Compound  Symmetry  System  Method  Remark  Result
In2MoO6  P42/mnm  V on In's site  HSE06  further charges may be stable  transition level above valence band (+2/+1) 2.27 eV; transition level below conduction band (+2/+1) 0.04 eV
low-temperature Ge$_{3}$Ru$_{2}$  -  In substitutional on Ge, Wyckoff 8d, x = 0.13, y = 0.4, z = 0.4  r²SCAN with HSE06 band edges  -  transition level above valence band (0/-1) 0.00 eV; transition level below conduction band (0/-1) 0.87 eV
F$_{7}$KSc$_{2}$  Cmmm  F self-interstitial  HSE06  -  transition level above valence band (+1/0) 0.50 eV; transition level below conduction band (+1/0) 7.84 eV; transition level above valence band (0/-1) 2.13 eV; transition level below conduction band (0/-1) 6.21 eV
α-quartz O$_{2}$Si  -  complex formed by an As substitutional on Si and a Mg substitutional on Si  PBE0  -  transition level above valence band (0/-1) 2.50 eV
HgCd2S3  Cmc21  S on Hg's site  DD-RSH-CAM  -  transition level above valence band (-1/-2) 1.95 eV; transition level below conduction band (-1/-2) 0.11 eV
hafnon (HfO$_{4}$Si)  -  complex formed by a B substitutional on Si and a Ti substitutional on Hf  PBE0  -  transition level above valence band (0/-1) 1.56 eV; transition level above valence band (-1/-2) 4.72 eV; transition level above valence band (-2/-3) 6.88 eV
S$_{3}$Tb$_{2}$  Pnma  S self-interstitial  r²SCAN with HSE06 band edges  further charges may be stable; 4f levels left out  transition level above valence band (+2/0) 0.69 eV; transition level below conduction band (+2/0) 0.64 eV
Cd$_{2}$O$_{3}$Zn  Imm2  O self-interstitial  HSE06  -  transition level above valence band (+1/0) 0.59 eV; transition level below conduction band (+1/0) 0.67 eV
GeMgN$_{2}$  I-42d  Mg-site vacancy  HSE06  further charges may be stable  transition level above valence band (+4/+2) 0.35 eV; transition level below conduction band (+4/+2) 3.60 eV; transition level above valence band (+2/0) 0.67 eV; transition level below conduction band (+2/0) 3.29 eV; transition level above valence band (0/-1) 1.47 eV; transition level below conduction band (0/-1) 2.49 eV
KO$_{2}$Sc  R-3m  Zr substitutional on Sc  r²SCAN with HSE06 band edges  further charges may be stable  transition level above valence band (+1/0) 4.69 eV; transition level below conduction band (+1/0) 0.67 eV
ZnAs2O4  P21/c  Zn vacancy  r²SCAN+rVV10 with HSE06 band edges  -  transition level above valence band (-1/-2) 2.12 eV; transition level below conduction band (-1/-2) 2.72 eV
Nb$_{2}$O$_{6}$Sn  C2/c  O self-interstitial  r²SCAN with HSE06 band edges  further charges may be stable  transition level above valence band (0/-2) 1.53 eV; transition level below conduction band (0/-2) 0.97 eV